DFT results

At the r2SCAN meta-GGA level, Y5Ru2Sn in I4/mcm shows a nearest neighbours (Y–Ru) of 2.85 Å and a nearest neighbours (Y–Sn) of 3.30 Å.
According to r2SCAN meta-GGA, RbClO₃ in R3m has a nearest neighbours (Cl–O) of 1.50 Å and a nearest neighbours (Rb–O) of 3.06 Å.
At the r2SCAN+U+rVV10 level, RbK₂MnBr₆ in P2₁/c shows a nearest neighbours (Mn–Br) of 2.49 Å, a nearest neighbours (K–Br) of 3.23 Å and a nearest neighbours (Rb–Br) of 3.33 Å.
According to r2SCAN+U, KMnO2 in P21/m has a nearest neighbours (Mn–O) of 1.91 Å and a nearest neighbours (K–O) of 2.62 Å.